Computed values

[r2SCAN on HSE06 geometries] monoclinic HfO2 in P21/c, In on Hf's site next to a vacancy of O, charge -2, spin 1/2, on the O site with 3 Hf at a mean 2.08 Å, about C1 symmetry: net spin on all the Hf atoms = 0.61 electrons, net spin on all the In atoms = 0.05 electrons, net spin on all the O atoms = 0.34 electrons